RPA@r2SCAN gives HfIn2Pt2 (#12) (remark: doubtful: it includes the strain energy of another functional's geometry) a ΔH_mix relative to Hf3Pt2 (P-3m1) and In3Pt2 (P-3m1) of -104.7 meV atom⁻¹.